Simulation summary

crystal, system, theory, (+1/0) level relative to the valence band maximum [eV], (+1/0) level's depth below the conduction band minimum [eV], (0/-1) level relative to the valence band maximum [eV], (0/-1) level's depth below the conduction band minimum [eV]
3R-MoSeS, F_Se center, r²SCAN+rVV10 with HSE06 band edges, 0.66, 0.71, 1.17, 0.20